Simulation summary

Calculations on Br5 Pa2 in P21/m with r²SCAN+rVV10 yield an electron effective mass m* of 17.00 m0.